Simulation summary

Task: estimate the rev-vdW-DF2 result for the reaction CH3OH* → CH3O* + H* on Ir(111) precovered with 1.9 hfac per nm² (1.61 nm² cell, hfac: hexafluoroacetylacetonate) (remark: not checked against measurements).
Answer: reaction energy with each species adsorbed separately 0.34 eV

Q: What does rev-vdW-DF2//r2SCAN+rVV10 give for the ligand transfer F* + AlCl(CH3)2 → Cl* + AlF(CH3)2, which hands Cl to a top Zr atom (originally bonded to 5 F and 3 O; already with 2 Cl in place of as many F) on fluorinated (-111) facet of m-ZrO2 carrying 18.0 F per square nanometre (lateral cell area of 1.33 nm²) (remark: not checked against measurements; the ligand ends on another atom; the starting surface has a lower form; the surface is metastable, as it has a lower form)?
A: The overall reaction energy, separated reactants to separated products is 0.10 eV and the desorption energy (E_des) of the gas-phase product is 0.89 eV.

Q: What does optB88-vdW//rev-vdW-DF2 give for Ta(NH2)I4* → TaI4* + NH2* on the N-terminated ε-TaN(10-11) surface (remark: this method puts whole depositions too far uphill)?
A: The reaction energy with each species adsorbed separately is -0.53 eV.

Task: estimate the r2SCAN+rVV10//rev-vdW-DF2 result for the loss of one H atom from adsorbed CCHCHCHO to the Pt(111) surface, leaving CCHCHCO* and H* (remark: not checked against measurements).
Answer: reaction energy with each species adsorbed separately -0.40 eV